[TASK] Ag1 In1 Mn1 Te3 in P1: maximum local spin moment = 4.502 μB
[DFT-LDA] Hf2 Mo1 N2 Ti1 (010) in Amm2, thickness t = 14.9 Å: near-Fermi-level density of states (DOS, window half-width ≈ 0.2 eV) = 0.676 states/eV per atom